Computed values

We ran r2SCAN on the recoil ejection of Hf from the surface of surface of amorphous HfO$_2$, initially bare, where 0.8 O per nm² are each replaced by 2 F (Hf pushed directly away from the surface along its normal, 5 Hf-O and 1 Hf-F bonds holding it, 1.08 Å beneath the uppermost atom, 1.19 nm² cell at 0 K) (remark: not checked against measurements; a learned potential made the glass) and found that its E$_{removal}$ (neutral Hf to infinite separation, unrelaxed) is 24.62 eV.